DFT results

NiZnP2 (P-3m1, no. 164) was studied in r2SCAN, where its modulus of elasticity in shear equals 39.5 GPa and its elastic modulus (E) equals 107 GPa.
Within r2SCAN, ThCo2 (I41/amd) is found to have a modulus of elasticity in shear of 27 GPa and an elastic modulus (E) of 75 GPa.
Within PBEsol, FeCo2Os (Cmcm, no. 63) is found to have a modulus of elasticity in shear of 157 GPa and an elastic modulus (E) of 400 GPa.
Mn6GaGe (P-6m2, no. 187) was studied in r2SCAN, where its modulus of elasticity in shear equals 63 GPa and its elastic modulus (E) equals 145 GPa.
Within r2SCAN, Mn3CuPo4 (P-42m, no. 111) is found to have a modulus of elasticity in shear of 8 GPa and an elastic modulus (E) of 19 GPa.
Within r2SCAN, ThCr2Si2-type BaRh2As2 (I4/mmm) is found to have a modulus of elasticity in shear of 42 GPa and an elastic modulus (E) of 107 GPa.
Within r2SCAN, InAl2As3 (Imm2, no. 44) is found to have a modulus of elasticity in shear of 39 GPa and an elastic modulus (E) of 99 GPa.
Within r2SCAN, BeO (P6222, no. 180) is found to have a modulus of elasticity in shear of 150 GPa and an elastic modulus (E) of 371 GPa. In experiments on BeO (P63mc), the Young's modulus is 352 GPa. In experiments on BeO (bromellite, P63mc), the shear modulus is 161.8 GPa (ultrasonic).
Tl5Gd3O12 (R-3) was studied in r2SCAN, where its modulus of elasticity in shear equals 36 GPa and its elastic modulus (E) equals 99 GPa.
Ca2NiCoN2 (Pmmm, no. 47) was studied in PBEsol, where its modulus of elasticity in shear equals 61 GPa and its elastic modulus (E) equals 156 GPa.
CoNi2 (Pnma, no. 62) was studied in r2SCAN, where its modulus of elasticity in shear equals 94 GPa and its elastic modulus (E) equals 248 GPa.
Cs3AgI2 (Cmcm, no. 63) was studied in r2SCAN, where its modulus of elasticity in shear equals 4 GPa and its elastic modulus (E) equals 11 GPa.